Simulation summary

When C2H7N3O2 [P-1] (at 1 GPa) is calculated with rVV10, the calculated Eg (direct) is 3.455 eV.
When strontium copper selenide (SrCuSe2) [P4/mmm, No. 123] is calculated with PBEsol, the lowest ω_opt(Γ) (< 0 if imaginary) is 12.22 cm-1.
We ran r2SCAN on corundum-type V2O3 [R-3c, No. 167] (at 6 GPa) and found that its average DOS within approximately ±0.2 eV of the Fermi level is 0.534 states/eV per atom, its electron spin polarization in an energy window around EF is 100 % and its maximum local spin moment is 1.899 Bohr magnetons. Measurements on V2O3 (R-3c) at ambient pressure find an ordered moment of 1.2 μB (for V).
When TaSiC2 [P3m1, No. 156] is calculated with LDA (remark: doubtful: it includes the strain energy of another functional's geometry), the formation enthalpy is 0.08 eV/atom.
We ran HSE06 on ordered Sr1.5Ca1.5Sn5 [C2, No. 5] and found that its average DOS within approximately ±0.4 eV of the Fermi level is 0.336 states/eV per atom.
We ran PBEsol on intermetallic TiNiPtCu [Pmmm, No. 47] (at 6 GPa) and found that its average DOS within approximately ±0.2 eV of the Fermi level is 1.088 states/eV per atom and its average Fermi velocity is 2.075 10⁵ m/s.
When cesium lithium zinc telluride (CsLiZnTe2) [I-4m2, No. 119] is calculated with LDA, the volume is 28.2 A^3/atom.
When chromium ruthenium iron phosphide (CrRuFe2P4) [Pm, No. 6] is calculated with PBEsol, the formation enthalpy is -0.69 eV/atom.
We ran PBEsol+DMFT on FeAsO4 [C2, No. 5] and found that its largest paramagnetic-state d-shell local moment at long times is 4.676 Bohr magnetons and its largest instantaneous d-electron local moment is 4.706 Bohr magnetons.
When palladium iron boride (PdFe2B) [Cmcm, No. 63] is calculated with GAM, the average DOS within approximately ±0.2 eV of the Fermi level is 0.682 states/eV per atom, the electron spin polarization in an energy window around EF is -51.07 % and the maximum local spin moment is 2.601 Bohr magnetons.
We ran PBEsol on ZrRhGa [Pnma] and found that its bulk modulus B is 159 GPa.
When strontium magnesium bromide (Sr2MgBr6) [C2/m, No. 12] is calculated with r2SCAN+D3(BJ), the formation enthalpy is -2.34 eV/atom.